Calculated properties

[rVV10] AgCaClS (R3m) (remark: doubtful: the cell is unstable against strain in DFT): C11 = 60.38 GPa, C12 = 15.49 GPa, C13 = 8.25 GPa, C33 = 44.00 GPa, C44 = -14.91 GPa
[PBEsol] CsRb2PF6 (R3): C11 = 20.00 GPa, C12 = 21.53 GPa, C13 = 7.88 GPa, C33 = 19.18 GPa, C44 = 4.33 GPa
[PET-OMat-S (machine-learned potential)] HfTiZrSn (P4mm) (remark: doubtful: the cell is unstable against strain in DFT): C11 = 102.9 GPa, C12 = 107.9 GPa, C13 = 83.35 GPa, C33 = 133.9 GPa, C44 = 58.41 GPa
[PET-OMAD-S (machine-learned potential)] Ag2InSr (F-43m): C11 = 45.05 GPa, C12 = 50.61 GPa, C44 = -10.08 GPa
[MACE-MPA-0 (machine-learned potential)] AgGaHfPd (F-43m): C11 = 131.7 GPa, C12 = 140.0 GPa, C44 = 45.73 GPa
[PBEsol] AgPdTi2 (Fm-3m) (remark: doubtful: the cell is unstable against strain in DFT): C11 = 130.8 GPa, C12 = 150.8 GPa, C44 = 37.41 GPa
[SevenNet-l3i5 (machine-learned potential)] YZrIn2 (Fm-3m) (remark: doubtful: the cell is unstable against strain in DFT): C11 = 76.93 GPa, C12 = 79.83 GPa, C44 = 31.56 GPa
[LDA] CaILiTe (R3m): C11 = 24.66 GPa, C12 = 20.18 GPa, C13 = 19.18 GPa, C33 = 27.85 GPa, C44 = 1.49 GPa
[PET-OMat-S (machine-learned potential)] AgCu (Pm-3m): C11 = 109.7 GPa, C12 = 112.5 GPa, C44 = 63.17 GPa
[MACE-MPA-0 (machine-learned potential)] CdCuO2 (I-42d): C11 = 103.9 GPa, C12 = 109.8 GPa, C13 = 106.9 GPa, C33 = 133.6 GPa, C44 = 33.75 GPa
[PET-OMAD-S (machine-learned potential)] CuGeIn (F-43m): C11 = 63.83 GPa, C12 = 73.23 GPa, C44 = -6.20 GPa
[SevenNet-0 (machine-learned potential)] BaMg3S4 (P63/mmc): C11 = 59.56 GPa, C12 = 60.90 GPa, C13 = 42.82 GPa, C33 = 114.3 GPa, C44 = 21.80 GPa
[SevenNet-0 (machine-learned potential)] HfNbMo2 (Fm-3m): C11 = 229.6 GPa, C12 = 159.1 GPa, C44 = -95.32 GPa
[MACE-MPA-0 (machine-learned potential)] HfNb3 (Fm-3m): C11 = 128.9 GPa, C12 = 113.1 GPa, C44 = -7.17 GPa
[PET-MAD-S 1.6 (machine-learned potential)] Br4FLi5 (R-3m) (remark: doubtful: the cell is unstable against strain in DFT): C11 = 8.05 GPa, C12 = 75.06 GPa, C13 = 16.86 GPa, C33 = 54.94 GPa, C44 = 14.17 GPa
[MACE-MPA-0 (machine-learned potential)] CdN2Zr (R-3m): C11 = 312.2 GPa, C12 = 137.1 GPa, C13 = 103.0 GPa, C33 = 214.4 GPa, C44 = 2.33 GPa